First-principles data

When anatase TiO₂ (112) (bulk I41/amd, free-standing slab, 6 cation layers) (in-plane lattice: relaxed, reference area: as cut, surfaces: bare) is calculated with r2SCAN on r2SCAN+rVV10 geometries (remark: not checked against measurements; these methods wrongly put other TiO2 phases below rutile), the energy with the rutile-structured bulk (P42/mnm) taken as zero is 253.7 meV per cation and the relative energy of the corresponding bulk phase (bulk rutile, P42/mnm, taken as zero) is -42.5 meV per cation.